Computed values

At the r2SCAN level, ε-Ti2N (#136) shows a density of states within about 0.2 eV of the Fermi energy of 0.453 states/eV per atom.
At the r2SCAN level, a Nb2Co(101) slab (#140) (7.7 Å film) shows a surface formation energy of 2.72 J/m².
According to HSE06, a v_In^{0} center (site 5 of 7) in In7GaP7As (#6) (32-atom cell) (remark: doubtful: a hybrid seldom loses a moment, so this one has probably kept a false state from its start) has a calculated largest E_g near the Fermi energy of 0.938 eV, a calculated energy separation between the highest filled and lowest empty states of 0.000 eV, a net magnetic moment of the simulation cell (spin only) of 0.000 Bohr magnetons and a maximum atom-resolved spin moment of 0.001 Bohr magnetons.
At the MGGAC level, a Nb2RuAl3(10-10) slab (#194) (4.5 Å film) shows a calculated bandgap energy of 0.00 eV.
According to r2SCAN, Cd substituting for Pd (next to 5 Pd and 5 Ti) in Ti3Pd5 (P4/mmm) (10% Cd) has a density of states within about 0.4 eV of the Fermi energy of 0.718 states/eV per atom.
At the PET-MAD-S 1.6 (machine-learned potential) level, IrZn8 (#139) shows an isotropic shear modulus μ (Hill approximation) of 17.91 GPa, a Hill-averaged Young's modulus of 50.65 GPa, a C11 of 115.6 GPa, a C12 of 86.18 GPa, a C13 of 90.56 GPa and a C33 of 117.2 GPa.
At the HSE06 level, the (11-20) surface of MgSnCoF6 (P312) (5.3 Å film) shows a total magnetic moment per atom of 0.33 μB per atom.
According to PBEsol, YZn2Ge2 (#63) has a mean atomic volume of 17.7 Å^3/atom.
According to PET-OMat-S (machine-learned potential), Pt4CoNiCu8 (#10) has a transverse elastic wave velocity in the polycrystal of 2.358 km/s and an elastic-constant Debye temperature T_D of 334.3 K.
At the vdW-DF level, a Pt_Ni center in NiAg2CuO4 (#10) (1 in 4) shows a density of states within about 0.4 eV of the Fermi energy of 0.549 states/eV per atom.
At the PBEsol level, W3MoO8 (#8) shows a density of states within about 0.4 eV of the Fermi energy of 0.224 states/eV per atom.
According to PBEsol, a CaF2-type UN2(111) slab (9.0 Å film) has an ionization energy of 5.46 eV.